DFT results

r2SCAN+U shifted to the HSE06 gap gives Rb3Ce(BO3)2 (space group P-3m1) an ordinary refractive index at 589 nm of 1.67 and a refractive index n in the crystallographic c direction at λ = 589 nm of 1.63.

r2SCAN+rVV10 shifted to the HSE06 gap gives zirconium disulfide (space group P6_3/mmc, hexagonal) an ordinary refractive index at 589 nm of 3.31 and a refractive index n in the crystallographic c direction at λ = 589 nm of 2.88. Experimentally, ZrS2 (P-3m1) has a refractive index of 3.14 (in the basal plane) and a refractive index of 1.74 (along c).

r2SCAN+U+rVV10 shifted to the HSE06 gap predicts that CsCuVCl6 (space group C2, monoclinic) has a refractive index at 34° from [001] at a wavelength of 589 nm of 1.72, a 589 nm refractive index along an indicatrix axis inclined at 38° to a of 1.88 and a refractive index nb at 589 nm of 1.90.

r2SCAN+U shifted to the HSE06 gap gives TlFeO3 (space group Pnma, orthorhombic) a real part of the refractive index for E ∥ a at 589 nm of 2.83, a refractive index nb at 589 nm of 2.79 and a refractive index n in the crystallographic c direction at λ = 589 nm of 2.83.

r2SCAN+rVV10 shifted to the HSE06 gap gives Sc2BrCl2 (space group C2/m) a refractive index at 35° from [001] at a wavelength of 589 nm of 1.21, a refractive index nb at 589 nm of 1.82 and a 589 nm refractive index along an indicatrix axis inclined at 16° to a of 1.92.

r2SCAN shifted to the HSE06 gap gives ZnAl4O7 (space group C2/c, monoclinic) a 589 nm refractive index along an indicatrix axis inclined at 22° to a of 1.64, a refractive index nb at 589 nm of 1.64 and a refractive index at 41° from [001] at a wavelength of 589 nm of 1.67.

r2SCAN+rVV10 shifted to the HSE06 gap gives guanine (C5H5N5O) a 589 nm refractive index along an indicatrix axis inclined at 24° to a of 1.52, a refractive index at 17° from [001] at a wavelength of 589 nm of 2.09 and a refractive index nb at 589 nm of 2.13.

r2SCAN shifted to the HSE06 gap + spin-orbit coupling gives K3Ac2BiO6 (space group C2/m, monoclinic) a refractive index n for 589 nm light polarised normal to (001) of 1.98, a real part of the refractive index for E ∥ a at 589 nm of 2.13 and a refractive index nb at 589 nm of 2.13.

r2SCAN shifted to the HSE06 gap gives K2B2Se3O10 (space group Pnma) a real part of the refractive index for E ∥ a at 589 nm of 1.71, a refractive index nb at 589 nm of 1.66 and a refractive index n in the crystallographic c direction at λ = 589 nm of 1.72.

r2SCAN+rVV10 shifted to the HSE06 gap gives C9H15N5O3 (space group P-1, triclinic) a 589 nm refractive index along an indicatrix axis inclined at 31° to a of 1.53, a 589 nm refractive index along an indicatrix axis inclined at 22° to b of 1.80 and a refractive index at 43° from [001] at a wavelength of 589 nm of 2.09.

r2SCAN shifted to the HSE06 gap predicts that Mg3NpZr2N6 (space group C2/m, monoclinic) has a refractive index nb at 589 nm of 2.73, a refractive index at 37° from [001] at a wavelength of 589 nm of 2.72 and a 589 nm refractive index along an indicatrix axis inclined at 48° to a of 3.07.

r2SCAN+U shifted to the HSE06 gap predicts that KCe2NbO6 (space group C2/m, monoclinic) has a refractive index nb at 589 nm of 2.02, a refractive index n in the crystallographic c direction at λ = 589 nm of 2.02 and an index of refraction for 589 nm light polarized perpendicular to the bc-plane of 2.05.

r2SCAN shifted to the HSE06 gap gives BaCd(SeO4)2 (space group R-3, rhombohedral) an ordinary refractive index at 589 nm of 1.81 and a refractive index n in the crystallographic c direction at λ = 589 nm of 1.77.

r2SCAN+U shifted to the HSE06 gap gives CsRa2Cr2F11 (space group I4/mmm) an ordinary refractive index at 589 nm of 1.52 and a refractive index n in the crystallographic c direction at λ = 589 nm of 1.51.

r2SCAN+rVV10 shifted to the HSE06 gap gives KLaP2Se6 (space group P2_1/c, monoclinic) a refractive index nb at 589 nm of 2.65, a 589 nm refractive index along an indicatrix axis inclined at 10° to a of 2.66 and a refractive index (589 nm, nearly ⊥ ab plane) of 2.82.

r2SCAN+rVV10 shifted to the HSE06 gap predicts that NiBr2F8 (space group P-1, triclinic) has a refractive index (589 nm, nearly ⊥ ab plane) of 1.44, a refractive index at 589 nm nearly normal to the ac plane of 1.80 and a 589 nm refractive index along an indicatrix axis inclined at 9° to a of 1.92.

r2SCAN shifted to the HSE06 gap gives lithium holmium tetraphosphate (space group C2/c, monoclinic) a refractive index nb at 589 nm of 1.61, an index of refraction for 589 nm light polarized perpendicular to the bc-plane of 1.61 and a refractive index n in the crystallographic c direction at λ = 589 nm of 1.64.

r2SCAN+U shifted to the HSE06 gap predicts that MnInZrF7 (space group Cmcm, orthorhombic) has a real part of the refractive index for E ∥ a at 589 nm of 1.70, a refractive index nb at 589 nm of 1.70 and a refractive index n in the crystallographic c direction at λ = 589 nm of 1.69.

r2SCAN shifted to the HSE06 gap gives Ca2CuO2F2 (space group I4/mmm) an ordinary refractive index at 589 nm of 2.32 and a refractive index n in the crystallographic c direction at λ = 589 nm of 1.67.

r2SCAN+rVV10 shifted to the HSE06 gap predicts that C26H36B10O8 (space group P-1, triclinic) has a 589 nm refractive index along an indicatrix axis inclined at 26° to a of 1.62, a 589 nm refractive index along an indicatrix axis inclined at 35° to b of 1.87 and a refractive index at 24° from [001] at a wavelength of 589 nm of 1.89.

r2SCAN shifted to the HSE06 gap gives Ag2PdF8 (space group P2_1/c, monoclinic) a 589 nm refractive index along an indicatrix axis inclined at 11° to a of 2.15, a refractive index nb at 589 nm of 2.38 and a refractive index at 28° from [001] at a wavelength of 589 nm of 2.47.

r2SCAN+U+rVV10 shifted to the HSE06 gap gives Al2VBr8 (space group C2/c, monoclinic) an index of refraction for 589 nm light polarized perpendicular to the bc-plane of 1.83, a refractive index nb at 589 nm of 1.85 and a refractive index n in the crystallographic c direction at λ = 589 nm of 1.87.

r2SCAN shifted to the HSE06 gap predicts that LiNb3Cl8 (space group Cmce, orthorhombic) has a real part of the refractive index for E ∥ a at 589 nm of 2.03, a refractive index nb at 589 nm of 1.97 and a refractive index n in the crystallographic c direction at λ = 589 nm of 1.98.

r2SCAN+rVV10 shifted to the HSE06 gap predicts that ordered MgTe0.5S0.5 (space group R3m, rhombohedral) has an ordinary refractive index at 589 nm of 2.27 and a refractive index n in the crystallographic c direction at λ = 589 nm of 2.28.

r2SCAN+rVV10 shifted to the HSE06 gap predicts that Bi4SnTe7 (space group P-3m1, trigonal) has an ordinary refractive index at 589 nm of 6.35 and a refractive index n in the crystallographic c direction at λ = 589 nm of 6.97.

r2SCAN shifted to the HSE06 gap predicts that ZrTiRh2Sb2 (space group Pm) has a refractive index n for 589 nm light polarised normal to (001) of 5.05, a real part of the refractive index for E ∥ a at 589 nm of 5.10 and a refractive index nb at 589 nm of 5.12.

r2SCAN+rVV10 shifted to the HSE06 gap predicts that RbAs4O6At (space group P6/mmm, hexagonal) has an ordinary refractive index at 589 nm of 2.29 and a refractive index n in the crystallographic c direction at λ = 589 nm of 2.08.

r2SCAN shifted to the HSE06 gap predicts that MoB2O6 (space group C2) has a refractive index nb at 589 nm of 1.99, a refractive index at 12° from [001] at a wavelength of 589 nm of 2.10 and a 589 nm refractive index along an indicatrix axis inclined at 11° to a of 2.12.

r2SCAN+rVV10 shifted to the HSE06 gap gives Cs5AgSb2 (space group R-3m, rhombohedral) an ordinary refractive index at 589 nm of 3.17 and a refractive index n in the crystallographic c direction at λ = 589 nm of 3.85.

r2SCAN+rVV10 shifted to the HSE06 gap gives Rb2Nd2PaS6 (space group C2/m) a refractive index (589 nm, nearly ⊥ ab plane) of 2.04, a 589 nm refractive index along an indicatrix axis inclined at 4° to a of 2.45 and a refractive index nb at 589 nm of 2.64.

r2SCAN shifted to the HSE06 gap predicts that ZnPtIrO6 (space group P-31c) has an ordinary refractive index at 589 nm of 2.67 and a refractive index n in the crystallographic c direction at λ = 589 nm of 1.57.

r2SCAN+rVV10 shifted to the HSE06 gap predicts that UTa2OS6Cl6 (space group P-1) has a 589 nm refractive index along an indicatrix axis inclined at 28° to b of 2.07, a 589 nm refractive index along an indicatrix axis inclined at 30° to a of 2.12 and a refractive index at 40° from [001] at a wavelength of 589 nm of 2.14.